{"formula": "transition state for diffusion of O into the Si-terminated C54-TiSi2(111) surface", "case": "axes a < b < c, the most weakly bound atom of an adsorbed layer of 10.3 O atoms/nm² (7 per cell), with the others left on the surface, between its most stable site up to 2.15 Å deep and that 2.15 to 4.3 Å deep", "xc": "rev-vdW-DF2", "remark": "the clean surface is partly reconstructed; rough, as the saddle is mainly a motion of other atoms", "lower of the two O vibrational frequencies perpendicular to the path (host atoms fixed) [1/cm]": 405, "upper transverse-mode frequency of oxygen in the rigid-lattice approximation [1/cm]": 613}
{"formula": "adsorbed H atom on the bare (110) surface of GaSb", "case": "0.63 adsorbates per nm²", "xc": "r2SCAN+rVV10", "remark": "a self-trapped state could be lower; the gap nearly closes, so it's sensitive to the cell and method", "Ec^nl contribution to E_ads [eV]": -0.02, "change in zero-point vibrational energy on adsorption [eV]": 0.18, "ω_max of the adsorbate (harmonic) [1/cm]": 1888}
{"formula": "wurtzite AlN", "sg": "P63mc", "case": "Si on N's site, in its lowest form at each charge", "xc": "DD-r2SCAN", "remark": "not checked against measurements", "(+1/0) donor level above the valence band [eV]": 2.82, "pressure coefficient of ε(+1/0) − EV [meV/GPa]": 10, "pressure dependence of the (+1/0) level depth below EC, d(EC − ET)/dP [meV/GPa]": 33, "measured": "AlN (P63mc): defect level below the conduction band 250 meV (for Si, donor, activation energy)"}
{"formula": "fluorinated (111) surface of MgO bearing 13.1 bridging F per nm², following replacement of 3.3 O per nm² by 2 F apiece", "case": "0.92 nm² slab cell", "xc": "r2SCAN+rVV10", "remark": "a rebuilt layer, which a real surface needn't reach", "mean net atomic charge (Bader) before modification, surface Mg that gains 1 added F neighbors [e]": 1.75, "Q_Bader (mean, after modification) of surface Mg bonded to 1 added F [e]": 1.76, "mean bond length before surface modification of the Mg–F and Mg–O backbonds that stay unbroken (surface Mg that binds 1 of the added F atoms) [Å]": 2.072, "modified-surface average length of uncleaved back bonds to fluorine and oxygen, for surface magnesium bound to 1 of the introduced fluorine atoms [Å]": 2.066}
{"formula": "ZrO2:Sc (6.25 cat%) in the monoclinic P21/c phase with compensating V_O on 1.56% of sites", "case": "in-plane lattice fixed to the polar phase's (001) plane at +3% biaxial strain, most stable orientation of this phase, one Zr30Sc2O63 special quasirandom structure", "xc": "DFT-PBEsol", "remark": "not checked against measurements", "smallest pseudocubic lattice constant [Å]": 5.106, "intermediate-length cell edge in the pseudocubic setting [Å]": 5.201, "longest edge of the pseudocubic cell [Å]": 5.404}
{"formula": "o-HfO2", "sg": "Pca21", "case": "substitutional Ti on the Hf site complexed with a missing O atom, most stable configuration of each charge state", "xc": "DD-r2SCAN", "remark": "the supercell may bias an open shell's anisotropy; not checked against measurements", "algebraically smallest eigenvalue of Pij, the elastic dipole tensor, in the +1 charge state with EF at the valence-band edge (positive if the crystal expands) [eV]": -10.1, "elastic dipole tensor, middle principal component, q = +1, EF at VBM, positive if the defect expands the lattice [eV]": -3.8, "largest principal value of the elastic dipole tensor in charge state +1 with the Fermi level at the VBM (positive for lattice expansion) [eV]": 2.4}
{"formula": "the reaction BHCl* → BCl* + H* on Mo(110)", "xc": "rev-vdW-DF2", "remark": "not checked against measurements", "ΔE of reaction with adsorbates at infinite separation [eV]": -0.12}
{"formula": "non-crystalline SiO2", "case": "reaction Si-O + H2S → Si-SH + H-O of one molecule with one Si-O bond, in the final state of the reaction at Si in 4-fold O coordination, cleaving a typical 1.62 Å bond to O that linked 2 Si at an angle of 142°", "xc": "r2SCAN+rVV10", "remark": "a learned potential made the glass", "QTAIM charge of the attacked Si center [e]": 3.10, "Bader charge of the leaving oxygen [e]": -1.46, "Bader charge on the S atom of the molecule [e]": -0.63, "Bader effective charge of the H atom that undergoes transfer [e]": 0.66}
{"formula": "amorphous InGaZnO_x (In/Ga/Zn molar ratio 2/2/1)", "case": "O atom (of a hydroxyl; neighbours Zn at 1.91 Å (which has 4 O), Ga at 1.98 Å (5 O), Zn at 2.46 Å (5 O); H at 0.995 Å; 1.0 Å from the defect) at interstitial H (charge -1; as a hydroxyl; nearest metals Zn at 2.3 Å, Zn at 2.4 Å, Ga at 2.7 Å, Zn at 2.7 Å and Ga at 2.7 Å)", "xc": "HSE06 ΔSCF on r2SCAN geometries", "remark": "a learned potential made the glass; the structure isn't a minimum in HSE06; metals trap two of the electrons, and in HSE06 such forms are almost never as stable as charge +1; without the cell's charged background, about 0.2 eV higher per unit of positive charge", "oxygen 1s core-level binding energy minus its mean value in the film without defects [eV]": 0.49}
{"formula": "a parallel bilayer of BN with its upper layer shifted 1/6 of the cell's long diagonal from Ab Ab stacking", "case": "at +4% biaxial strain, sites lettered from the bottom, anions in capitals, Ab Bc is at 1/3", "xc": "r2SCAN+rVV10", "remark": "not checked against measurements", "energy relative to Ab Bc stacking [meV per unit cell]": 18.25, "distance from the top atomic plane of the lower layer to the bottom atomic plane of the upper layer [Å]": 3.463, "out-of-plane potential difference (top minus bottom, in vacuum) [mV]": 31.9}
{"formula": "amorphous In-Ga-Zn oxide (In:Ga:Zn = 4:2:3)", "case": "O atom (neighbours Ga at 1.84 Å (which has 4 O), Ga at 1.84 Å (4 O), In at 2.20 Å (6 O)), defect-free, quenched sample 3, 1 eV broadening, energy scale calibrated to ZnO's measured peak", "xc": "r2SCAN with a full core hole", "remark": "such values missed their lab check; a learned potential made the glass", "oxygen K-edge XAS onset (0.25 Mb cross-section threshold) [eV]": 532.71, "normalized first moment of the O K-edge XAS spectrum over 528–548 eV [eV]": 538.46, "location of the 1st of 3 maxima in the O K-edge absorption cross-section [eV]": 535.3, "energy position of oxygen K-edge XANES peak 2 of 3 [eV]": 537.6, "energy of the 3rd of 3 absorption maxima at the oxygen K edge [eV]": 545.7}
{"formula": "CH2C(CH)CH2 adsorbed on Ru(0001)", "xc": "rev-vdW-DF2", "remark": "this method missed its lab check", "formation energy ΔEf with respect to gaseous CH4 and H2 [eV]": 2.91}